First-principles data

At the HSE06 hybrid DFT level, Hg2Mg3SeTe4 in R3m shows a formation energy of -0.8 eV per atom.